First-principles data

At the DFT (r2SCAN) level, a LaIrAl2(001) slab [Cmcm, No. 63] (14.6 Å thin film) shows a density of states within about 0.2 eV of the Fermi level of 0.590 states/eV per atom.
At the hybrid DFT (HSE06) level, strontium arsenide [P-3m1, No. 164] shows a calculated smallest direct gap of 1.416 eV.
At the DFT (r2SCAN) level, FeRh4 [I4/mmm, No. 139] (remark: not the ground state) shows a density of states within about 0.4 eV of the Fermi level of 1.200 states/eV per atom, a spin polarisation near the Fermi level of -4.43 % and a largest spin moment on one atom of 3.288 μB.
At the hybrid DFT (HSE06) level, ordered Na0.8Li0.2I [Immm, No. 71] shows a volume of 32.7 Å³ per atom.
According to optB88-vdW, a neutral Cu vacancy in AgCu2GaS4 [Pmn2_1, No. 31] (32-atom supercell, referenced to the pure elements) (remark: doubtful: it includes the strain energy of another functional's geometry) has a defect formation energy of 1.81 eV.
At the r2SCAN+D3(BJ)-ATM level, a Sr2Pt4Si3(100) slab [I-4m2, No. 119] (8.3 Å thin film) shows a density of states within about 0.2 eV of the Fermi level of 0.516 states/eV per atom.
At the MACE-MPA-0 (machine-learned potential) level, Mn4CoPd2Ni [I4/mmm, No. 139] shows a shear modulus (Hill average) of 60.81 GPa, a Young's modulus (Hill average) of 162.3 GPa, an elastic constant C11 of 194.7 GPa, an elastic constant C12 of 145.8 GPa, an elastic constant C13 of 145.2 GPa and an elastic constant C33 of 207.7 GPa.
According to HISS+SOC, RuSbAs [P2_1/c, No. 14] has a calculated band gap of 1.03 eV.
At the r2SCAN+rVV10 level, a MgNi2Ga(110) slab [P4/mmm, No. 123] (4.1 Å thin film) (remark: doubtful) shows a density of states within about 0.2 eV of the Fermi level of 0.786 states/eV per atom.
At the SOGGA level, a substitutional Au impurity at the Cu site in HfCuSn [P31m, No. 157] (site fraction 1/9) (remark: doubtful: it includes the strain energy of another functional's geometry) shows a substitution energy of -0.07 eV.
At the DFT (PBEsol) level, Zr6N6TeS2 [P-31m, No. 162] shows a transverse speed of sound in a polycrystal of 3.636 km/s and an elastic Debye temperature of 489.2 K.
At the DFT (PBEsol) level, FeCoPt2 [Cm, No. 8] shows a volume of 13.2 Å³ per atom.
According to OFR2, Pd8PtTe6 [P1, No. 1] (far configuration) has a density of states within about 0.4 eV of the Fermi level of 0.562 states/eV per atom.
At the SG4 level, a neutral Mg vacancy in MgY2Ga2 [P4/mbm, No. 127] (30-atom supercell, referenced to the pure elements) (remark: doubtful: it includes the strain energy of another functional's geometry) shows a defect formation energy of 2.23 eV.
According to hybrid DFT (HSE06), 6H-ZnS [P63mc] has a calculated widest gap near the Fermi level of 3.326 eV and a calculated gap between filled and empty levels of 3.326 eV. Experimentally, it has a band gap of 3.84 eV (6H).
At the DFT (PBEsol) level, ZrNi2Al5 [I4/mmm, No. 139] shows a volume of 14.4 Å³ per atom.
According to r2SCAN+SOC, a substitutional Pb impurity at the In site (3-fold site) in indium(I) sulfide [R-3m, No. 166] (site fraction 1/16) has a density of states within about 0.4 eV of the Fermi level of 0.323 states/eV per atom.
According to BEEF-vdW, the (101) surface of NiAu4Cu5 [P4/mmm] (11.0 Å film) (remark: doubtful: it includes the strain energy of another functional's geometry) has a surface energy of 1.16 J/m².
According to hybrid DFT (HSE06), NaAcPb2Se3S [Imm2, No. 44] has an energy of formation of -1.27 eV per atom.
According to DFT (r2SCAN), a substitutional Ga impurity at the Al site in Ti2Pd9Al [P4/mmm, No. 123] (site fraction 1/4) has a density of states within about 0.4 eV of the Fermi level of 0.439 states/eV per atom.
At the hybrid DFT (HSE06) level, a neutral P vacancy in BaPd4SnP2 [P4/mmm, No. 123] (32-atom supercell, referenced to the pure elements) (remark: doubtful: it includes the strain energy of another functional's geometry) shows a defect formation energy of 1.37 eV.
According to DFT (r2SCAN), a TiCoAl2(11-20) slab [R-3m, No. 166] (4.1 Å thin film) has a calculated band gap of 0.00 eV.
According to DFT (r2SCAN), a Ti2Ag3(110) slab [P4/nmm, No. 129] (9.4 Å thin film) has a mean distance to the nearest neighbour of 2.739 Å, a distance between the film's outermost nuclei of 7.422 Å and a shortest distance between two atoms of 2.677 Å.
According to r2SCAN+D3(BJ)-ATM, an ordered Ba0.5Sr0.5Ge(010) slab [Pmc2_1, No. 26] (6.3 Å thin film) (remark: doubtful: so small a gap may close between the k-points) has a calculated band gap of 0.02 eV.
At the WC level, a Si3Ge2Sn(100) slab [I-4m2, No. 119] (4.0 Å film with H-terminated surfaces) shows an electron affinity of 3.19 eV.
According to r2SCAN+D3(BJ)-ATM, neutral Te on the Na site in Rb5NaO2Te [P4/mmm, No. 123] (36-atom host supercell) has a net spin moment of the cell of 1 μB and a largest spin moment on one atom of 0.260 μB.
According to DFT-LDA, the (110) surface of MgScAu2 [Fm-3m] (14.0 Å film) (remark: doubtful: it includes the strain energy of another functional's geometry) has a surface energy of 1.28 J/m².
At the r2SCAN+D3(BJ) level, a substitutional La impurity at the Hf site in 1T-hafnium ditelluride [P-3m1, No. 164] (site fraction 1/9) shows a lattice constant a of 4.043 Å, a lattice constant c of 6.709 Å, a mean distance from the doped site to its 6 nearest neighbours of 3.113 Å and a change in volume per atom of 3.297 %.
According to MACE-MPA-0 (machine-learned potential), Nb2Ni3Al [P6_3/mmc, No. 194] has a volume of 13.6 Å³ per atom.
At the DFT (r2SCAN) level, ordered CaMg5Al0.5Ga1.5 [C2, No. 5] (remark: doubtful: the cell and its end members may not have kept one structure) shows an energy of mixing from CaMg5Ga2 and CaMg5Al2 in the Immm structure of 3.512 meV/atom.
According to DFT (r2SCAN), rock salt gallium(III) arsenide [Fm-3m, No. 225] has a lattice constant a of 5.326 Å, a density of 6.361 g/cm³, a mean distance to the nearest neighbour of 2.663 Å and a mean distance from Ga to its 6 nearest neighbours of 2.663 Å. Experiment gives GaAs (F-43m) a density of 5.34 g/cm³ (single crystal).
At the rVV10 level, the (010) surface of Cs2In2As2O [C2/m] (10.8 Å film) shows an electron affinity of 3.19 eV.